compound  space group  functional  remark  result
C1 Mo5 N7 Nb3  #6  DFT-r2SCAN  -  electronic density of states near the Fermi level (within about 0.4 eV) 0.287 states/eV per atom
Cs1 F1 S2 Th1  #11  SOGGA  doubtful  average electron effective mass 1.00 m₀